DFT results

When the recoil ejection of SiHCl from the surface of initially bare Si(100), with buckled dimers (p(2×2)), then modified (added HCl: 5.1 per nm²) (kick along the outward normal to the group SiHCl as a whole, which has 2 Si-Si bonds to the surface and whose Si lies 1.93 Å below the highest atom, 1.18 nm² cell at 0 K, one trajectory after a recoil of 6.046 eV) is calculated with r2SCAN molecular dynamics, the magnetic moment within the SiHCl's atomic spheres (at 13.68 fs) is 0.00 μB, the magnetic moment within the SiHCl's atomic spheres (at 26.87 fs) is 0.00 μB, the magnetic moment within the SiHCl's atomic spheres (at 44.47 fs) is 0.00 μB, the magnetic moment within the SiHCl's atomic spheres (at 75.27 fs) is 0.04 μB, the magnetic moment within the SiHCl's atomic spheres (at 138.68 fs) is 0.00 μB and the magnetic moment within the SiHCl's atomic spheres (at 217.17 fs) is 0.00 μB.